Calculated properties

Q: What does r2SCAN give for Sr2Pt4In3Sb in P-4m2, no. 115?
A: The volume is 23 Å³ per atom.

Q: What does r2SCAN+rVV10 give for C13H14N6O6 in P-1, no. 2?
A: The volume is 9 Å³ per atom.

Task: estimate the r2SCAN+rVV10 result for K2Pa2USe6 in C2/m, no. 12.
Answer: volume 32 Å³ per atom

Q: What does r2SCAN give for Ti4Mn5Al in P4/mmm, no. 123?
A: The volume is 14 Å³ per atom.

Q: What does r2SCAN+U+rVV10 give for MgV3I8 in C2/m, no. 12?
A: The volume is 33 Å³ per atom.

Q: What does r2SCAN give for SrAu2Sn3 in C2/m?
A: The volume is 26 Å³ per atom.

Q: What does r2SCAN+U give for YbFe4Cm3O12 in Pm, no. 6?
A: The volume is 12 Å³ per atom.

Task: estimate the r2SCAN result for ScAgIn in P63/mmc, no. 194.
Answer: volume 21 Å³ per atom

Task: estimate the r2SCAN+rVV10 result for Cs2BaCl4 in Pbam, no. 55.
Answer: volume 39 Å³ per atom

Task: estimate the r2SCAN+rVV10 result for Zn(NH3)CO3 in Pna21, no. 33.
Answer: volume 10 Å³ per atom

Q: What does r2SCAN give for ZnGa5 in Cmmm, no. 65?
A: The volume is 17 Å³ per atom.

Q: What does r2SCAN+U+rVV10 give for TlAgCo2Br6 in C2/c, no. 15?
A: The volume is 29 Å³ per atom.